First-principles data

When the reaction Al(acac)* + F* + Sn(acac)2(g) → Al(acac)2* + SnF(acac)(g) at a top Al atom (originally bonded to 3 O and 3 F) on fluorinated α-Al2O3(0001), with 15.3 F per nm² (1.37 nm² cell) is calculated with ωB97M-V//r2SCAN+rVV10 (remark: not checked against measurements; a state may be metastable), the ligand-uptake reaction energy is -0.10 eV.

When the reaction ZrCl* + F* + HCl(g) → ZrCl2* + HF(g) at a top Zr atom (originally bonded to already come out onto the surface, 6.4 Å from its site, and has 6 F) on fluorinated m-ZrO₂(-111), F areal density 18.0 × 10¹⁴ cm⁻² (rebuilt surface, 1.33 nm² simulation cell) is calculated with r2SCAN+rVV10 (remark: not checked against measurements; the surface has many rebuilt forms, and lower ones may exist; the surface is metastable, as it has a lower form), the ligand-uptake reaction energy is 0.25 eV.

We ran HSE06-D3(BJ)//r2SCAN+rVV10 on the reaction Zn(NMe2)* + F* + Ga(NMe2)3(g) → Zn(NMe2)2* + GaF(NMe2)2(g) at a top Zn atom (originally bonded to 4 F and 1 O) on fluorinated wurtzite ZnO(10-10), with 11.9 F per nm² (1.34 nm² cell) (remark: not checked against measurements; the last uptake includes an O atom's return to its site; the surface is metastable, as it has a lower form) and found that its ligand-uptake reaction energy is -0.46 eV.

When the reaction InCl3(py)* + pyridine(g) → InCl3(py)2* (py = pyridine) at a top In atom (originally bonded to 5 O) on bare bixbyite In2O3(111) (1.78 nm² cell) is calculated with RPBE//r2SCAN+rVV10 (remark: not checked against measurements; a state may be metastable), the ligand-uptake reaction energy is -0.14 eV.

When the reaction ZrH2* + F* + SiH4(g) → ZrH3* + SiH3F(g) at a top Zr atom (originally bonded to 6 F) on ZrF₄(100) in the β phase (cell area 1.54 nm²) is calculated with RPBE//r2SCAN+rVV10 (remark: not checked against measurements), the ligand-uptake reaction energy is 1.21 eV.

We ran RPBE//r2SCAN+rVV10 on the reaction Hf(acnac)* + F* + Hacnac(g) → Hf(acnac)2* + HF(g) (acnac = 4-iminopent-2-en-2-olate) at a top Hf atom (originally bonded to already come out onto the surface, 6.3 Å from its site, and has 6 F) on fluorinated monoclinic HfO2(-111), with 18.3 F per nm² (in a rebuilt form of the surface, 1.31 nm² cell) (remark: not checked against measurements; the surface has many rebuilt forms, and lower ones may exist; the surface is metastable, as it has a lower form) and found that its ligand-uptake reaction energy is 0.02 eV.

When the reaction AlI2* + F* + HI(g) → AlI3* + HF(g) at the added Al atom (originally bonded to 5 F) on α-AlF3(01-12) with one added AlF3 unit (1.92 nm² cell) is calculated with r2SCAN+rVV10 (remark: not checked against measurements; a state may be metastable), the ligand-uptake reaction energy is 0.61 eV.

When the reaction Hf* + NH3(g) → Hf(NH3)* at the added Hf atom (originally bonded to 6 F) on HfF4(100) with one added HfF4 unit (1.52 nm² cell) is calculated with rev-vdW-DF2//r2SCAN+rVV10 (remark: not checked against measurements), the ligand-uptake reaction energy is -1.47 eV.